Computed values

* PCl3 (P-1): HSE06+D3(BJ) theoretical E_g (direct) 4.793 eV, Hill shear modulus 3.60 GPa, Hill Young's modulus E_H 9.14 GPa, VRH Poisson's ratio 0.268
* GaLuRb2BrCl5 (P1): DFT-PBEsol CBM effective mass 0.69 m_0
* intermetallic ZrRuAl (Cmcm): TM (remark: doubtful: it includes the strain energy of another functional's geometry) enthalpy of formation -0.60 eV per atom
* Ga3In2P4Sb (R3m), under biaxial strain of +1.6% in the (0001) plane, other dimensions fixed: PBE0 theoretical band gap 0.91 eV
* intermetallic TaRh2Zn (I4/mmm): DFT-PBEsol elastic stiffness constant C13 215.1 GPa, elastic stiffness constant C33 327.4 GPa, elastic stiffness constant C44 119.6 GPa, free-carrier plasma energy averaged over all directions 4.993 eV, ħω_p,ab 2.778 eV, ω_p ∥ c 7.704 eV
* Mo2YSi2C (P4/mmm): SCAN+rVV10 volume 15.4 Å3/atom
* intermetallic CaAuZn2Sn (I4mm): r2SCAN+SOC enthalpy of formation -0.46 eV per atom
* SiGe (Pmm2): DFT (r2SCAN) lattice parameter a 3.926 Å, unit cell dimension b 7.849 Å, lattice constant c 5.540 Å, ρ_calc 3.919 g/cm3, average distance from each atom to its closest neighbor 2.382 Å